Computed values

* RbAu₄Sn₅(321) surface (I4̄): r²SCAN specific surface energy 0.40 J/m^2
* Pt₃Si(101) surface (I4/mcm): r²SCAN specific surface energy 1.37 J/m^2
* TcPt₃B(0001) surface (P3m1): r²SCAN specific surface energy 1.64 J/m^2
* HgV2O6 (C2/m), (201) surface: r2SCAN+rVV10 specific surface energy 0.46 J/m^2
* Th₂S₃(110) surface (Pnma): PBE specific surface energy 0.65 J/m^2
* LiBiO₂(100) surface (Ibam): r2SCAN+D4 specific surface energy 0.21 J/m^2
* Ta2MoAu (Fm-3m), (111) surface: r2SCAN+rVV10 specific surface energy 2.73 J/m^2
* AcAlN2 (P21/c), (100) surface: r2SCAN+rVV10 specific surface energy 0.95 J/m^2
* CsRb2BN2 (I4/mmm), (101) surface, another cut: r2SCAN+rVV10 (remark: may be polar) specific surface energy 0.47 J/m^2
* LiPbF₃(213̄1) surface (R3m): r²SCAN specific surface energy 0.48 J/m^2
* half-Heusler LaPdBi(100) surface: r2SCAN+rVV10 specific surface energy 1.01 J/m^2
* CsCl-type LaMg(210) surface: PBE specific surface energy 0.86 J/m^2
* BaAuSi(112̄0) surface (P6̄m2): PBE specific surface energy 0.69 J/m^2
* Pt₂B₂O(101) surface (I4/mmm): PBE specific surface energy 1.33 J/m^2
* CaBe2Ge2-type BaPt₂As₂(201) surface: r²SCAN specific surface energy 0.61 J/m^2
* AlB2-type ThAl₂(112̄0) surface: r2SCAN+rVV10 specific surface energy 1.70 J/m^2
* YCu₂(011) surface (Imma): r2SCAN+rVV10 specific surface energy 1.38 J/m^2
* La₂As(001) surface (I4/mmm): PBE specific surface energy 0.63 J/m^2
* inverse perovskite LiBaF₃(100) surface: r2SCAN+rVV10 specific surface energy 0.94 J/m^2
* LaThB₂C₂(011) surface (P2/m): r²SCAN specific surface energy 1.01 J/m^2
* BaCuAu(101̄1) surface (P6̄m2): PBE specific surface energy 0.48 J/m^2
* NdAg₂Si₂(110) surface (I4/mmm): r²SCAN specific surface energy 1.31 J/m^2
* HgCr2O7 (C2), (111) surface, no spin: r2SCAN+rVV10 specific surface energy 0.34 J/m^2
* AlB2-type UB₂(101̄0) surface: PBE specific surface energy 3.04 J/m^2
* Ru2TiSi (Fm-3m), (331) surface: r²SCAN specific surface energy 3.00 J/m^2
* ThBe₂(101̄0) surface (P6/mmm): r²SCAN specific surface energy 1.73 J/m^2
* Zr2ReOs (Fm-3m), (311) surface: r²SCAN specific surface energy 2.47 J/m^2
* InZrTe2 (R3m), (01-18) surface: r2SCAN+rVV10 (remark: perhaps lowered by a distortion) specific surface energy 0.43 J/m^2
* Pt₇Si₃(211) surface (Im3̄m): r²SCAN (remark: perhaps lowered by a distortion) specific surface energy 0.87 J/m^2
* RhBr3 (C2/m), (001) surface: r2SCAN+rVV10 specific surface energy 0.13 J/m^2
* AcPtSb (F-43m), (210) surface: r²SCAN (remark: perhaps lowered by a distortion) specific surface energy 0.76 J/m^2
* Ba2Bi3 (Immm), (112) surface: PBE specific surface energy 0.37 J/m^2